Computed values

Task: estimate the PBEsol result for a neutral vacancy on the aluminum sublattice (site 3 of 5) in Al5 As4 Ga3 P4 in R3m, No. 160 (48-atom cell, μi = μi(pure element)) (remark: doubtful).
Answer: defect formation energy 4.96 eV

Task: estimate the r²SCAN result for a (100)-oriented surface of BaCuAlSi2 (barium copper aluminum silicide) in I-4m2, No. 119 (4.3 Å thick layer).
Answer: surface energy 0.82 J/m2

Task: estimate the PBEsol result for intermetallic Nb8W in I4/mmm, No. 139.
Answer: elastic constant C33 276.7 GPa, elastic constant C44 16.63 GPa, Poisson's ratio (Hill average) 0.425, longitudinal speed of sound in a polycrystal 4.852 km/s, transverse speed of sound in a polycrystal 1.752 km/s and elastic Debye temperature 229.2 K

Task: estimate the r²SCAN result for a (11-20)-oriented surface of RbMgCrF6 (rubidium magnesium chromium fluoride) in P312, No. 149 (5.2 Å thick layer).
Answer: largest spin moment on one atom 2.442 μB

Q: What does r²SCAN give for Bi1 In2 Li1 S1 Se1 in Imm2, No. 44?
A: The density is 5.371 g/cm³, the mean distance to the nearest neighbour is 2.599 Å, the mean distance from Se to its 4 nearest neighbours is 2.611 Å and the mean distance from S to its 4 nearest neighbours is 2.524 Å.

Task: estimate the HSE06 result for the (10-10) surface of CoPt5 in P-62m (12.3 Å film) (remark: doubtful: it includes the strain energy of another functional's geometry).
Answer: surface energy 1.57 J/m2

Q: What does HSE06 give for Ba1 Cu2 La2 S6 Sr1 in Amm2, No. 38 (remark: doubtful: it includes the strain energy of another functional's geometry)?
A: The energy of mixing from BaLaCuS3 and SrLaCuS3 in the Cmcm structure is 3.662 meV/atom.

Q: What does Stillinger-Weber (force field) give for CdZn3S3Se in Cm?
A: The shear modulus (Hill average) is 35.91 GPa, the Young's modulus (Hill average) is 93.82 GPa, the Poisson's ratio (Hill average) is 0.306, the longitudinal speed of sound in a polycrystal is 5.290 km/s, the transverse speed of sound in a polycrystal is 2.794 km/s and the elastic Debye temperature is 332.8 K.

Task: estimate the HSE06 result for iridium-site platinum in intermetallic Mg4IrZn in I4/mcm, No. 140 (on 1 of 8 sublattice sites).
Answer: substitution energy -0.91 eV

Task: estimate the PBEsol result for mercury-site cadmium in a sheet of HgI2 (mercury iodide) (on 1 of 8 sublattice sites).
Answer: electron affinity 4.34 eV

Task: estimate the B3PW91 result for oxygen-site phosphorus (site 3 of 4) in Ba2VO4 (barium vanadium oxide) in P21/c, No. 14 (on 1 of 16 sublattice sites).
Answer: calculated gap between filled and empty levels 2.248 eV, net spin moment of the cell 3 μB and largest spin moment on one atom 0.902 μB

Task: estimate the PET-OMat-S (machine-learned potential) result for intermetallic Sr2MgIn2(100) surface in P4/mbm, No. 127 (15.8 Å thick layer).
Answer: surface energy 0.52 J/m2

Q: What does HSE06 give for titanium-site scandium in TiNb4WC4 (titanium niobium tungsten carbide) in P-1, No. 2 (on 1 of 4 sublattice sites)?
A: The substitution energy is 0.37 eV.

Task: estimate the r²SCAN result for the (010) surface of In2AlSb3 in Imm2 (20.3 Å film).
Answer: calculated band gap 0.96 eV

Task: estimate the rVV10 result for a 2D slab of Ga1 In1 S1 Te1 in P-3m1, No. 164 (1 ML).
Answer: energy of formation -0.31 eV/atom

Q: What does HSE06 give for intermetallic TiRuRhAl in F-43m, No. 216?
A: The density of states within about 0.4 eV of the Fermi level is 0.034 states/eV per atom.

Task: estimate the r²SCAN result for intermetallic ScPdIn2 in C2/m, No. 12.
Answer: shortest distance between two atoms 2.772 Å

Q: What does r²SCAN give for the (100) surface of FePt2Ga in I4/mmm (7.8 Å film)?
A: The net moment is 0.92 μB/atom.

Task: estimate the PBEsol result for As3 Ga1 In4 Sb2(010) surface in Cm, No. 8 (8.7 Å thick layer).
Answer: calculated smallest direct gap 0.862 eV

Task: estimate the PBEsol result for a (100)-oriented surface of Cs2AuMnBr6 (cesium gold manganese bromide) in I4/mmm, No. 139 (15.4 Å thick layer).
Answer: largest spin moment on one atom 3.731 μB

Q: What does r²SCAN give for lead-site iron in scrutinyite (PbO2) (on 1 of 8 sublattice sites) (remark: doubtful: the moment doesn't fit the electron count, so bands are partly filled on this k-mesh)?
A: The net spin moment of the cell is 3.408 μB and the largest spin moment on one atom is 2.675 μB.

Task: estimate the r2SCAN+D3(BJ) result for CuAsF5 in C2/c (remark: not the ground state).
Answer: largest spin moment on one atom 0.788 μB

Task: estimate the r²SCAN result for a (101) film of Ti3RuZn2 (about 9 Å thick ({310} on the underlying cubic axes), with Zr for the outermost Ti) (remark: doubtful).
Answer: work function 3.55 eV

Task: estimate the PBEsol result for LiMgInO3 (lithium magnesium indium oxide) in Imm2, No. 44.
Answer: mean electron mass 0.30 m_e